Computed values

When ZrSn3Se8 [No. 166] is calculated with rVV10, the density of states within about 0.4 eV of the Fermi level is 0.408 states/eV per atom. We ran HSE06 hybrid DFT on ordered Hf0.5Zr0.5Ti4Mn [No. 2] and found that its density of states within about 0.4 eV of the Fermi level is 0.522 states/eV per atom and its energy of mixing from ZrTi4Mn and HfTi4Mn in the C2/m structure is 0.069 meV/atom. When ZrMg5 [No. 10] is calculated with optB86b-vdW, the density of states within about 0.4 eV of the Fermi level is 0.670 states/eV per atom. We ran DFT (PBEsol) on Ca8CdPd3 [No. 89] and found that its density of states within about 0.4 eV of the Fermi level is 0.699 states/eV per atom, its shear modulus (Hill average) is 16.74 GPa, its Young's modulus (Hill average) is 43.76 GPa, its elastic constant C11 is 65.50 GPa, its elastic constant C12 is 29.39 GPa and its elastic constant C13 is 22.73 GPa. We ran BEEF-vdW on Zr2TiTe2 [No. 63] and found that its density of states within about 0.4 eV of the Fermi level is 0.797 states/eV per atom and its energy of mixing from Zr3Te2 and Ti3Te2 in the I4/mmm structure is 32.66 meV/atom. When CaY2Cu2Au [No. 107] (using the CaY2Pt2Au cell parameters) is calculated with r2SCAN meta-GGA, the density of states within about 0.4 eV of the Fermi level is 0.598 states/eV per atom. We ran DFT (PBEsol) on Ca2CoPtN2 [No. 47] and found that its density of states within about 0.4 eV of the Fermi level is 0.512 states/eV per atom and its highest zone-centre vibration of the computed cell is 986.8 cm⁻¹. We ran r2SCAN meta-GGA on ordered Rh2Al0.5Ga0.5Si2 [No. 12] and found that its density of states within about 0.4 eV of the Fermi level is 0.235 states/eV per atom, its highest zone-centre vibration of the computed cell is 416.3 cm⁻¹ and its energy of mixing from Rh2AlSi2 and Rh2GaSi2 in the P-3m1 structure is 0.365 meV/atom. When Pt2InF8 [C2/m] (+1% biaxial strain in the (010) plane) is calculated with r2SCAN+SOC, the density of states within about 0.4 eV of the Fermi level is 0.218 states/eV per atom. We ran MGGAC on Zr2TiMo3N6 [No. 149] and found that its density of states within about 0.4 eV of the Fermi level is 0.332 states/eV per atom. We ran AM05 on ordered Ba0.5Ca0.5Mo2O4 [No. 38] and found that its density of states within about 0.4 eV of the Fermi level is 0.320 states/eV per atom. When ordered Fe3Ga1.5Al0.5V [No. 71] is calculated with DFT (PBEsol), the density of states within about 0.4 eV of the Fermi level is 0.888 states/eV per atom, the spin polarisation near the Fermi level is -24.82 %, the shear modulus (Hill average) is 118.5 GPa, the Young's modulus (Hill average) is 303.1 GPa, the highest zone-centre vibration of the computed cell is 369.1 cm⁻¹ and the largest spin moment on one atom is 0.287 μB.